{"formula": "ordered CaZr0.5Ti0.5GeO5", "sg": "#2", "xc": "r²SCAN", "κ_lat along the highest-conductivity axis (T = 300 K, r²SCAN) [W m-1 K-1]": 3.75}
{"formula": "BaCeO6SrZr", "sg": "#4", "case": "temperature: 300", "xc": "r²SCAN", "κ_lat along the highest-conductivity axis (T = 300 K, r²SCAN) [W m-1 K-1]": 2.02, "average lattice thermal conductivity κ_L at 300 K without isotope scattering (Boltzmann transport equation, r2SCAN) [W m-1 K-1]": 2.00, "Γ_4ph/Γ_total of heat-carrying phonons at 300 K (r2SCAN, BTE) [%]": 12.6, "thermal-conductivity-weighted median phonon mean free path at 300 K from r2SCAN BTE calculations [nm]": 27.9, "lattice contribution to the thermal conductivity along a at 300 K (Boltzmann transport, r2SCAN functional) [W m-1 K-1]": 1.99, "b-axis lattice thermal conductivity at 300 K from the Boltzmann transport equation with r2SCAN [W m-1 K-1]": 2.01}
{"formula": "Al2BaO7Sb2", "sg": "#155", "xc": "r²SCAN", "κ_lat along the highest-conductivity axis (T = 300 K, r²SCAN) [W m-1 K-1]": 3.18}
{"formula": "ordered Ba0.25Sr0.75ZrO3", "sg": "#6", "xc": "r²SCAN", "κ_lat along the highest-conductivity axis (T = 300 K, r²SCAN) [W m-1 K-1]": 2.81}
{"formula": "strontium dialuminate", "sg": "#15", "xc": "r²SCAN", "κ_lat along the highest-conductivity axis (T = 300 K, r²SCAN) [W m-1 K-1]": 10.96}
{"formula": "AlB6BiO18Sr6", "sg": "#148", "xc": "r²SCAN", "κ_lat along the highest-conductivity axis (T = 300 K, r²SCAN) [W m-1 K-1]": 1.82}
{"formula": "YTiNbO6", "sg": "P21/c", "xc": "r²SCAN", "κ_lat along the highest-conductivity axis (T = 300 K, r²SCAN) [W m-1 K-1]": 6.00}
{"formula": "YAlO3", "sg": "Pnma", "xc": "r²SCAN", "κ_lat along the highest-conductivity axis (T = 300 K, r²SCAN) [W m-1 K-1]": 12.29}
{"formula": "MgAl2GeN4", "sg": "I-42m", "xc": "r²SCAN", "κ_lat along the highest-conductivity axis (T = 300 K, r²SCAN) [W m-1 K-1]": 93.58}
{"formula": "half-Heusler PtSnZr", "xc": "r²SCAN", "κ_lat along the highest-conductivity axis (T = 300 K, r²SCAN) [W m-1 K-1]": 16.51}
{"formula": "LaY3Sc4O12", "sg": "Pm", "xc": "r²SCAN", "κ_lat along the highest-conductivity axis (T = 300 K, r²SCAN) [W m-1 K-1]": 3.14}
{"formula": "AlB2O6Sc", "sg": "#148", "xc": "r²SCAN", "κ_lat along the highest-conductivity axis (T = 300 K, r²SCAN) [W m-1 K-1]": 22.80}